EAM (force field) run on orthorhombic Ta-Ag-Au compound Ta6Ag3Au (space group Amm2) (remark: doubtful: it relaxed to a cell whose proportions differ from the given one's by over 8%) finished: transverse speed of sound in a polycrystal = 1.770 km/s, elastic Debye temperature = 225.2 K